Computed values

RPBE//r²SCAN+rVV10 gives the reaction aniline → C6H6N* + H* (by C-H scission) on Co(0001) slab carrying a complete H adlayer in the fcc hollows (in-plane cell area 0.84 nm²) (remark: not checked against measurements) a reaction energy (from the separated reactants to the adsorbed products) of 2.86 eV.

harmonic transition-state theory on RPBE//rev-vdW-DF2 predicts that the step Si2H6* + F* → SiH3SiH2* + HF* on Mo(110) with a preadsorbed F coverage of 7.1 nm⁻² (slab cell with a surface area of 1.12 nm²) (remark: the layer rearranges into a higher form than its reference, and a lower one may exist; an adsorbate has partly split; an adsorbed state may be short-lived; it may split as it lands) has a log10 of the forward rate constant in s⁻¹ (200 °C, per site at unit coverages) of -1.9, a log10 of the forward rate constant in s⁻¹ (300 °C, per site at unit coverages) of 0.9 and a log10 of the forward rate constant in s⁻¹ (400 °C, per site at unit coverages) of 2.9.

r2SCAN gives a Ga atom (bonded to 4 O; 2.97 Å from the defect) at an O vacancy holding one H (charge +1; as H on metal; the missing O was bonded to 1 In, 1 Ga and 1 Zn; nearest metals Zn at 1.7 Å, In at 2.1 Å, Ga at 2.5 Å, Ga at 3.0 Å and Zn at 3.6 Å) in amorphous In-Ga-Zn oxide (In:Ga:Zn = 2:1:1) (remark: such values missed their lab check; a learned potential made the glass; includes a lasting rearrangement of the glass) a quadrupole coupling C_Q of ⁷¹Ga of 30.1 MHz and a field-gradient asymmetry η of 0.56.

PBE0-D3(BJ)//ωB97X-D3(BJ) predicts that gaseous RuBr4⁻ (quartet, anion of: ruthenium tetrabromide) (remark: a ground state's spin is unsure) has an electronic energy of the sextet relative to the quartet of -0.01 eV and an electronic energy of the doublet relative to the quartet of 0.36 eV.

PBEsol predicts that the band of the rock of CH3 bonded to C (mixed with the C-C stretch of CH3 bonded to C; the 3rd highest in wavenumber of 4 such; 2 modes per cell) at the reacting site after the step N-H* + Hf(NEtMe)4 → N-Hf(NEtMe)3* + HNEtMe on NH2-terminated α-cristobalite SiO2(101) (4.9 NH2/nm²) (1.6 nm² per periodic cell) (remark: not checked against measurements; one of several forms of this termination; the product may have lower forms; rough, from few k-points) has an infrared intensity (per cell, summed over both in-plane directions) of 120 km/mol.

optB88-vdW//rev-vdW-DF2 predicts that chlorine transfer from adsorbed SiCl2N(C(CH3)(NCH3))(CH3) to the Si-terminated (011) face of IrSi (axis order b < a < c) to form SiClN(C(CH3)(NCH3))(CH3)* + Cl* (remark: not checked against measurements) has a reaction energy (each species adsorbed separately) of -0.69 eV.

r2SCAN predicts that a Ga atom (bonded to 4 O; 3.69 Å from the defect) at interstitial H (charge +1; as a hydroxyl; nearest metals Ga at 2.4 Å, Ga at 2.5 Å, Ga at 2.5 Å, Ga at 2.7 Å and Ga at 2.8 Å) in amorphous Ga2O3 (remark: not checked against measurements; a learned potential made the glass; without the cell's charged background, about 0.2 eV higher per unit of positive charge; with the core hole its sign may differ) has an initial-state Ga 1s binding-energy shift (relative to its element's mean in the defect-free film) of -0.15 eV and an initial-state Ga 1s binding-energy shift (relative to the same atom without the defect) of -0.16 eV.

RPBE//rev-vdW-DF2 gives CCC(C)O/Ru(10-11) (remark: the same calculation in rev-vdW-DF2 missed its lab check) a formation energy (against CH4(g), H2O(g) and H2(g)) of 6.50 eV.

PBE0-D3(BJ)//ωB97X-D3(BJ) predicts that the gas-phase dissociative ionization e⁻ + SiH3(hfac) → SiH2(hfac) + H⁺ + 2 e⁻ (hfac: hexafluoroacetylacetonato) (remark: not checked against measurements) has a thermochemical threshold energy at 0 K of 15.14 eV.

r²SCAN-D4//ωB97X-D3(BJ) predicts that the product complex of the gas-phase reaction Hf(N(CH3)2)3Cp + SiH(NH2)3 → HfH(N(CH3)2)2Cp + Si(NH2)3(N(CH3)2) (singlet; second reactant: a molecular model of a hydride on nitride; surface modeled: silicon nitride) (remark: not checked against measurements) has an enthalpy at 298 K relative to the separated reactants of -16.7 kJ/mol.

r²SCAN with semicore states gives an In atom (bonded to 6 O at 2.04 to 2.42 Å) in amorphous indium zinc oxide with an atomic In:Zn ratio of 5:1 (non-defective cell, melt-quench realization 1) (remark: such values missed their lab check, which had only other elements; a learned potential made the glass) a quadrupole coupling C_Q of ¹¹⁵In of 270 MHz.

r2SCAN predicts that an O atom (bonded to 2 In and 1 Ga at 1.83 to 2.14 Å) in amorphous InGaZnO4 of low density (5.53 g/cm³) (defect-free, quenched sample 5) (remark: such values missed their lab check; a learned potential made the glass) has a quadrupole coupling C_Q of ¹⁷O of 3.78 MHz and a field-gradient asymmetry η of 0.22.

HSE06 on r²SCAN geometries predicts that an O atom (bonded to 2 In and 1 Ga at 1.86 to 2.17 Å) in amorphous multicomponent oxide with In, Ga and Zn cations in a mole ratio of 1:2:1 (non-defective cell, melt-quench realization 3) (remark: such values missed their lab check; a learned potential made the glass) has a quadrupole coupling C_Q of ¹⁷O of 3.89 MHz.

RPBE ΔSCF on r²SCAN+rVV10 geometries predicts that a C atom (bonded to H and 2 C) of intact adsorbed MgCp2 on pristine Rh(111) (adsorbed at a surface density of 1.01 × 10¹⁴ per cm²) (remark: not checked against measurements; partly dissociated, with a bond stretched by over 18%; at best metastable, as a reacted form is lower) has a core-level C 1s binding-energy shift (relative to C bonded to H, 2 C and Mg in gaseous MgCp2, after adding the adsorbate-free surface's work function) of -0.99 eV.

r²SCAN-D4//ωB97X-D3(BJ) gives gaseous Zr(NEtMe)2⁻ (doublet, anion of: bis(ethylmethylamido)zirconium) an electronic energy of the quartet relative to the doublet of 0.29 eV.

optB88-vdW//r²SCAN+rVV10 predicts that the reaction Si-H* + Ru(cymene)(chd) → Si-Ru(chd)(cymene·H)* (Ru(cymene)(chd) = (1,3-cyclohexadiene)(p-cymene)ruthenium) on Si(100)-(2×1), with one H on each dimer atom (1.18 nm² cell) (remark: not checked against measurements; the product is barely a minimum) has a reaction energy (from the separated reactants to the adsorbed products) of 0.16 eV.